At the r²SCAN with half a core hole level, an O atom (neighbours Ga at 1.89 Å (which has 4 O), Zn at 2.00 Å (4 O), In at 2.15 Å (5 O), Zn at 2.16 Å (3 O); 2.4 Å from the defect) at an O vacancy (charge 0; the missing O was bonded to 1 Ga and 3 Zn; nearest metals Zn at 1.5 Å, Ga at 2.2 Å, Zn at 2.4 Å, Zn at 2.6 Å and Ga at 3.1 Å) in amorphous In-Ga-Zn oxide (In:Ga:Zn = 1:3:6) (1 eV broadening, energy scale calibrated to ZnO's measured peak) (remark: such values missed their lab check; a learned potential made the glass; it may ionize in a larger cell) shows a leading-edge position of the O K-edge XAS at σ_abs = 0.25 Mb of 531.30 eV, a center of mass of the O K-edge XAS spectrum between 528 and 548 eV of 538.59 eV, a 1st peak energy in O K-XANES (of 3 peaks) of 534.1 eV, a hν at the 2nd of 3 O K-edge absorption maxima of 535.3 eV and a hν at O K-edge XAS peak 3 of 3 of 542.2 eV.
According to DD-PBE0 on HSE06 geometries, N incorporated on the O sublattice neighboring Si incorporated on the La sublattice in hexagonal lanthanum oxide (charge -1, spin 1/2, on the O site with 4 La at a mean 2.39 Å, about C1 symmetry, nucleus: Si with 3 O at 1.67 to 1.71 Å, 1 N at 1.70 Å and 1 La at 3.16 Å, part of the defect, 3.92 Å from the atom with the most spin) (remark: this charge is never the stable one; the cell is far too small for this state) has a spin-up minus spin-down electron count in the atom's Voronoi cell of 0.004 electrons.
According to harmonic transition-state theory on rev-vdW-DF2, the reaction CHCHCCHCHCC* → CHCHCCHCH* + C2* on Al-terminated NiAl(100) (remark: this method missed its lab check on barriers) has a base-10 logarithm of the forward reaction rate constant in s⁻¹ at 200 °C of 1.3, a base-10 logarithm of the forward reaction rate constant in s⁻¹ at 300 °C of 3.5, a base-10 logarithm of the forward reaction rate constant in s⁻¹ at 400 °C of 5.0 and a log10 of the reverse rate coefficient in s⁻¹ per surface site at 300 °C, for unit coverages of the reacting species of 0.8.
At the RPBE//rev-vdW-DF2 level, the reaction NbCl5* → NbCl4* + Cl* on Si-terminated NbSi2(10-12) precovered with 16.9 Nb per nm² (1.53 nm² cell) (remark: the surface itself rearranges; the layer rearranges into a lower form than its reference; an adsorbed state may be short-lived; it may split as it lands; counts from the reactant's rearranged layer; the top may be too high, as its layer is in a higher form than the reactant's; the layer is metastable; only an estimate, as no saddle converged) shows a forward activation barrier from the adsorbed reactant of 0.18 eV.
At the r²SCAN level, Mn hopping between interstitial positions in orthorhombic zirconium disilicide (Cmcm, #63) (axes c < a < b) (remark: not checked against measurements) shows an Em in the (010) plane of 3.46 eV, an upper-bound activation energy for migration in three dimensions of 5.61 eV and a dissolution energy of Mn at the rate-limiting saddle point (reference: bulk manganese) of 3.20 eV.
According to rev-vdW-DF2, the band of the rock of CH3 bonded to Si (the highest in wavenumber of 3 such; 3 modes per cell) at the reacting site before the step O-SiMe3* + SiH(NMe2)3 → O-SiH(NMe2)2* + SiMe3(NMe2) (earlier: SiMe3(NMe2) binds at O-H and loses NMe2 as HNMe2) on α-cristobalite SiO2(101) with 4.9 single silanols per nm² (1.6 nm² cell) (remark: such values missed their lab check in r2SCAN+rVV10) has an intensity-weighted ⟨ν̃_harm⟩ of 841 cm-1.
At the r²SCAN level, vacancy-mediated migration of Sb in hexagonal niobium nitride (P6̄m2, #187) (on Nb's site, paired with a vacancy of Nb, rich limits set by the pure elements or spontaneous vacancies, ignoring other compounds) (remark: this method missed its lab check; diffusion in real samples may be far faster) shows an Ea for diffusion, equilibrium cv, Nb-rich of 6.43 eV and an Ea for diffusion, equilibrium cv, N-rich of 3.78 eV.
At the ωB97M-V//ωB97X-D3(BJ) level, gaseous CoCp(CO)(NCMe) (name: (acetonitrile)(carbonyl)(cyclopentadienyl)cobalt) (remark: a ground state's spin is unsure) shows a ΔE_relax (cation, neutral geometry → cation geometry) of -0.24 eV.
At the r²SCAN with semicore states level, an O atom (bonded to 2 In and 2 Ga at 1.89 to 2.22 Å) in amorphous indium gallium oxide with an atomic In:Ga ratio of 1:1 (defect-free, quenched sample 7) (remark: such values missed their lab check; a learned potential made the glass) shows a ¹⁷O quadrupolar coupling constant C_Q of -1.76 MHz.
At the r²SCAN level, Be incorporated on the Al sublattice neighboring O incorporated on the As sublattice in cubic aluminum arsenide (charge 0, C3v symmetry, local vibrational mode: the 3rd highest of 7) (remark: may lie within the host's longitudinal optical band) shows a highest single-atom kinetic energy fraction of the mode among 3 Al neighbors at 1.93 Å from the defect O atom of 0.21, a fractional contribution to the mode's kinetic energy from the 2nd largest contributor of 3 aluminum atoms 1.93 Å from the defect's oxygen of 0.20, a fractional contribution to the mode's kinetic energy from the 3rd largest contributor of 3 aluminum atoms 1.93 Å from the defect's oxygen of 0.20 and a kinetic energy distribution (KED) fraction for the O atom in the defect of 0.18.
At the r²SCAN with semicore states level, an In atom (bonded to 6 O at 2.15 to 2.32 Å) in amorphous InGaZnO_x (In/Ga/Zn molar ratio 3/2/1) (defect-free, quenched sample 3) (remark: such values missed their lab check, which had only other elements; a learned potential made the glass) shows a ¹¹⁵In nuclear quadrupole coupling constant (C_Q) of -117 MHz.
At the HSE level, Si on B's site next to a vacancy of B in h-BN (P63/mmc) (at the measured lattice, charge -1, spin 1/2, about C1 symmetry, nucleus: N with 2 B at 1.39 Å, 2.61 Å from the atom with the most spin) shows a ¹⁴N principal hyperfine coupling constant (smallest in magnitude) of 57.2 MHz, a ¹⁴N principal hyperfine coupling constant (middle by magnitude) of 59.0 MHz, an A(¹⁴N) principal value (largest in magnitude) of 96.7 MHz and a core-polarization correction to the ¹⁴N Fermi-contact hyperfine coupling of -12.3 MHz.
At the r²SCAN ΔSCF on r²SCAN+rVV10 geometries level, an N atom (bonded to 2 C and Hf; one of 2 alike) of intact adsorbed Hf(NMe2)4 on bare bixbyite In2O3(111) (coverage 0.56 per nm²) (remark: not checked against measurements) shows a shift of the nitrogen 1s binding energy from that of nitrogen bonded to 2 C and one Hf in tetrakis(dimethylamino)hafnium vapour of -0.04 eV, an initial-state contribution to ΔCEBE(N 1s) w.r.t. N bonded to 2 C and Hf in an isolated Hf(NMe2)4 molecule of 0.93 eV and an electronic relaxation contribution to the nitrogen 1s core-electron binding energy shift relative to N bound to 2 C and Hf in gas-phase Hf[N(CH3)2]4 of -0.97 eV.
According to rev-vdW-DF2, subsurface interstitial O under the Si-terminated MnP-type RhSi(011) surface (axes b < a < c, the most weakly bound atom of an adsorbed layer of 10.1 O atoms/nm² (8 per cell), with the others left on the surface, most stable site up to 2.15 Å deep) (remark: the layer reconstructs the surface, and other reconstructions may be lower; a whole plane shifted sideways, so it may depend on the slab's size; metastable, as a structure with a displaced host atom lies lower) has a wavenumber ν̃ of the lowest of three localised oxygen vibrations in a static lattice of 262 cm-1, a frequency ν of the second stiffest of the three localized O modes with the host held fixed of 418 cm-1 and a wavenumber ν̃ of the highest of three localised oxygen vibrations in a static lattice of 691 cm-1.
According to HSE06 on r²SCAN geometries, an In atom (bonded to 5 O; to 6 O without the defect; 2.17 Å from the defect) at an O vacancy (charge 0; the missing O was bonded to 3 In and 1 Zn; nearest metals Zn at 1.7 Å, In at 2.0 Å, In at 2.2 Å, In at 2.8 Å and Zn at 3.0 Å) in amorphous In-Ga-Zn oxide (In:Ga:Zn = 5:1:3) (remark: such values missed their lab check, which had only other elements; a learned potential made the glass; it may ionize in a larger cell) has a ¹¹⁵In nuclear quadrupole coupling constant (C_Q) of 146 MHz.
At the r²SCAN level, an O atom (bonded to 1 In, 2 Ga and 1 Zn; 3.10 Å from the defect) at an O vacancy with one H 2.1 Å away (charge -1; as H on metal; the missing O was bonded to 2 Ga and 1 Zn; the metals nearest to the vacant site are Ga at 1.6 Å, Zn at 1.9 Å, Ga at 1.9 Å, Ga at 2.7 Å and Zn at 3.4 Å) in amorphous InGaZnO_x (In/Ga/Zn molar ratio 2/1/1) (remark: such values missed their lab check; a learned potential made the glass; it may ionize in a larger cell; metals trap two of the electrons, and in HSE06 such forms are almost never as stable as charge +1) shows a ¹⁷O quadrupolar coupling constant C_Q of -1.63 MHz and an EFG tensor asymmetry of 0.41.
According to PBEsol + non-self-consistent spin-orbit coupling on rescaled r²SCAN geometries, a free-standing 4.09 nm thick (110) film of WSi2 (I4/mmm) (18 atomic layers, 300 K, current along [1-1-1]) (remark: not checked against measurements) has a width-normalized ballistic conductance of 11.1 G₀/nm, a ballistic conductance per unit cross-sectional area of 0.211 ×10¹⁵ S/m², a ballistic G/A as a fraction of the bulk value of 1.29 and a fraction of bulk conductivity at the same constant scattering time of 0.730.
According to r²SCAN+rVV10//rev-vdW-DF2, the nitrogen adatom on the (111) face of iridium with a pre-existing C5H5 adlayer of 1.9 rings per nm² (1.61 nm² cell) (remark: the same calculation in rev-vdW-DF2 missed its lab check on clean surfaces; the layer has a lower arrangement that the search missed) has a reaction energy of formation from gaseous NH₃ and gaseous H₂ of 0.60 eV.
At the r²SCAN+rVV10 level, the reaction Ge-Se + HBr → Ge-Br + H-Se of one molecule with one Ge-Se bond in amorphous GeSe2 (at one 2.44 Å bond picked for a low product, with the attacked Ge bonded to 2 Se, and the leaving Se to 2 Ge at an angle of 94° to the bond, before the molecule comes) (remark: a learned potential made the glass) shows a Bader charge on Ge at the site of attack of 0.70 e and a QTAIM charge of the leaving Se atom of -0.53 e.
At the r²SCAN level, an O atom (bonded to 2 Ga and 1 Zn; 3.86 Å from the defect) at interstitial H (charge -1; as a hydroxyl; nearest metals Ga at 2.4 Å, Ga at 2.4 Å, In at 2.8 Å, Ga at 2.9 Å and Ga at 3.0 Å) in amorphous InGaZnO_x (In/Ga/Zn molar ratio 1/2/1) (remark: such values missed their lab check; a learned potential made the glass; it may ionize in a larger cell; metals trap two of the electrons, and in HSE06 such forms are almost never as stable as charge +1; includes a lasting rearrangement of the glass) shows a ¹⁷O quadrupolar coupling constant C_Q of 4.90 MHz and an EFG tensor asymmetry of 0.31.
At the HSE06 on r²SCAN+rVV10 geometries level, wurtzite AlN co-doped with Ca (16.7% of cation sites) and Zr (16.7% of cation sites) ((0001) film at +2% biaxial strain, one quasi-random Al32Ca8Zr8N48 cell, uniform polarization reversal through the layered hexagonal structure) shows a theoretical Eg (at the transition state) of 1.61 eV.
At the r²SCAN level, Sc incorporated on the Al sublattice neighboring a H interstitial in wurtzite aluminum nitride (P6₃mc, #186) (net spin 0 μB at charge +1 and 1 μB at charge 0, in a metastable form at charge +1) (remark: one charge is never the lowest (negative U); one vibration describes it poorly; such values missed their lab check) shows a Huang–Rhys factor for lattice relaxation after the charge-state change 0 → +1, evaluated in charge state +1 of 15, an effective phonon energy ħΩ in charge state +1, along the +1/0 configuration coordinate of 218 meV, a Huang–Rhys factor for lattice relaxation after the charge-state change +1 → 0, evaluated in charge state 0 of 28 and an effective phonon energy ħΩ in charge state 0, along the +1/0 configuration coordinate of 50 meV.
According to r²SCAN, an Mo atom dissolved interstitially in amorphous Hf₂Si₂O₅N₂ (charge +1, mean over cells' lowest sites) (remark: this method missed its lab check; a learned potential made the glass) has a nearest-neighbor distance of Mo of 2.06 Å.
According to binary-encounter-Bethe (BEB) theory on G0W0 levels//ωB97X-D3(BJ), gaseous ZrO (name: zirconium monoxide) (remark: not checked against measurements; a ground state's spin is unsure; spin-contaminated) has a maximum total electron-impact ionization cross section of 7.66 Å² and an electron energy at the ionization cross section maximum of 61 eV.
At the r²SCAN level, an N vacancy with added OH near the interface of Si3N4 on the polar faces of GaN (1.4 Å into the GaN from interface 1, the Ga face, (0001), of GaN against Si3N4) (remark: one site in one model; a metastable level in HSE06; the passivant doesn't stay bonded at the defect; includes a wider rearrangement of the stack; the same calculation in HSE06 missed its lab check) shows an ε(+2/+1) − E_VBM, GaN of 2.35 eV and an ε(+1/0) − E_VBM, GaN of 0.15 eV.
At the r²SCAN with half a core hole level, an O atom (of a hydroxyl; neighbours Ga at 2.00 Å (which has 5 O), In at 2.22 Å (6 O), In at 2.32 Å (5 O); H at 0.991 Å; 0.99 Å from the defect) at interstitial H (charge +1; as a hydroxyl; nearest metals Ga at 2.5 Å, Ga at 2.6 Å, In at 2.8 Å, Ga at 2.8 Å and In at 2.9 Å) in amorphous indium gallium oxide with an atomic In:Ga ratio of 1:5 (1 eV broadening, energy scale calibrated to ZnO's measured peak) (remark: not checked against measurements; a learned potential made the glass) shows an oxygen K-edge photoabsorption cross section at peak 1 of 2 of 0.64 Mb and an O K-edge absorption cross section at the 2nd of 2 peaks of 1.61 Mb.
According to LAK on r²SCAN geometries, a Zn atom (bonded to 4 O; 3.49 Å from the defect) at interstitial H (charge -1; as H on metal; nearest metals Zn at 1.7 Å, Zn at 1.7 Å, Zn at 2.1 Å, Zn at 2.6 Å and In at 3.1 Å) in amorphous In-Zn oxide (In:Zn = 1:5) (remark: such values missed their lab check; a learned potential made the glass; usually not the lowest form at this charge) has a nuclear quadrupole coupling constant C_Q of ⁶⁷Zn of 12.4 MHz.
At the ωB97M-V//ωB97X-D3(BJ) level, gaseous AsMe(OiPr) (name: isopropoxo(methyl)arsenic) (remark: not checked against measurements) shows an adiabatic electron affinity (EA_a) of 0.76 eV.
According to ωB97M-V//ωB97X-D3(BJ), the gas-phase dissociation VCpF⁺ → VF⁺ + Cp (remark: not checked against measurements; unsure, as CCSD(T) disagrees) has a ΔE_diss(0 K) of 4.61 eV.
According to r²SCAN-D4/SMD//B3LYP-D4 with 12 explicit outer waters, the ionization of [Pb(C₄H₄O₆)(H₂O)₂] in water to its conjugate base [Pb(C₄H₃O₆)(H₂O)₂]⁻ and H⁺ (ligand, in any protonation state: L-tartrate) (remark: the same calculation in ωB97M-V/SMD missed its lab check; the method's mean absolute error on like measurements is 2.6 log units) has a pKa (25 °C) of 3.9.
At the HSE level, F on O's site next to Sc on Hf's site in HfZrO4 (Pc) (polar orthorhombic phase, Hf and Zr in alternate (001) planes, charge +1, spin 1/2, on the O site with 2 Hf and 1 Zr at a mean 2.11 Å, about C1 symmetry, nucleus: Sc with 6 O at 2.07 to 2.25 Å and 1 F at 2.15 Å, part of the defect, 2.25 Å from the atom with the most spin) (remark: transition-metal guests' couplings missed their lab check; a lower, rearranged state exists) shows an isotropic component of the ⁴⁵Sc hyperfine interaction of -9.28 MHz and an anisotropic hyperfine constant b of ⁴⁵Sc (A∥ = a + 2b) of 0.87 MHz.
At the harmonic transition-state theory on rev-vdW-DF2 level, the reaction Rh(Me-amd)(CO)2* → Rh(CO)2* + Me-amd* on Rh(111) precovered with 23.5 B per nm² (1.57 nm² cell, Me-amd: N,N'-dimethylacetamidinate) (remark: this method missed its lab check on clean surfaces' barriers; the layer has a lower arrangement that the search missed; the surface itself rearranges; the search may have missed a lower arrangement of the layer; DFT didn't follow the whole path; may be too fast, as any rise to the separated fragments isn't counted) shows a log10 of the reactive sticking coefficient at 300 °C of 0.0.